Within DFT-PBEsol, C1 Ge1 Li4 O6 (C2) is found to have a me* of 1.28 m_e.

Within DFT-PBE, Ag1 Al1 Li2 N2 (Pmn21) (under 3 GPa pressure) is found to have a me* of 0.31 m_e.

Ruddlesden-Popper Sr2TiO4 (I4/mmm) was studied in WC (remark: doubtful), where its me* equals 0.58 m_e.

Within DFT-PBE, Ga2GeSiO7 (Cm) is found to have a me* of 0.32 m_e.

Li1 Na1 Nb1 O6 Ta1 (R3) was studied in DFT (r2SCAN), where its me* equals 1.39 m_e.

Within DFT (r2SCAN), Ag2CrO4 (Cmcm) (remark: doubtful) is found to have a me* of 1.70 m_e.

In1 Li1 O2 (P-6m2) was studied in DFT-PBE, where its me* equals 0.16 m_e.

Within DFT-PBE, Cd2 Mg1 S8 Zn5 (P3m1) is found to have a me* of 0.17 m_e.

Bi2 Se3 (Pnma) (ε_biax = -1% in the (100) plane) was studied in PBE+D3(BJ) (remark: doubtful), where its me* equals 0.17 m_e. As measured, unstrained Bi2 Se3 (trigonal, R-3m) has an electron mass of 0.15 m_e (density-of-states).

Mg2 P2 Sr1 (P-3m1) was studied in PBEsol+D3(BJ), where its me* equals 0.38 m_e.

Within DFT-PBEsol, Li2BiNbO6 (R3) (+0.5% uniaxial strain along [0001]) is found to have a me* of 0.74 m_e.

Ca2 Si1 (Pnma) (same cell size and shape as Sr2Si) was studied in DFT-PBEsol, where its me* equals 0.28 m_e.

A 2D slab of B2 N1 P1 was studied in LAK (remark: doubtful: the differences between the cells may be largely numerical noise or rounding), where its me* equals 0.60 m_e.

Hf1 O8 Si1 Ti1 Zr1 (P2) ((100)-plane biaxial strain: +2%, cell clamped out of plane) was studied in DFT-PBEsol (remark: doubtful), where its me* equals 1.12 m_e.

Within mBJ, S4 Se1 Zn5 (I-4m2) (ε_biax = -2.4% in the (001) plane) is found to have a me* of 0.26 m_e.

Mg1 O2 Zn1 (Cm) (ε_biax = +3% in the (001) plane) was studied in PBE+D3(BJ), where its me* equals 0.25 m_e.